| Compound | Space group | System | Theory | Remark | Surface energy per unit area [J m-2] |
|---|---|---|---|---|---|
| SrGeSe$_3$ | C2/m | (001) face, slab thickness = 4.7 Å | HSE06 | doubtful: it includes the strain energy of another functional's geometry | 0.1 |
| Nb$_6$Mo$_5$Co | Immm | (001) face, slab thickness = 13.5 Å | HSE06 | doubtful: it includes the strain energy of another functional's geometry | 3.1 |